DFT results

When VFe2Ir in P4/mmm is calculated with r2SCAN, the mean Bader basin volume (V) is 9.5 Å³, the mean Bader basin volume (Fe) is 11.3 Å³ and the mean Bader basin volume (Ir) is 19.1 Å³.
We ran r2SCAN on SrRhTeO6 in P312 and found that its shear modulus is 46.7 GPa, its Young's modulus is 122 GPa, its Poisson ratio is 0.31, its density is 5.42 g/cm³, its hydrostatic bulk modulus is 95.1 GPa and its universal anisotropy index is 0.91.